Computed values

We ran HISS on an O vacancy with added H and F near the interface of GeO2 on Ge(001) (a-GeO₂ side of interface 1, d = 0.4 Å) (remark: one site in one model; shallow levels aren't counted) and found that its equilibrium charge state at E_F = E_VBM of Ge is 2 e and its stable charge q with the Fermi energy at the bottom of the Ge conduction band is 0.00 e.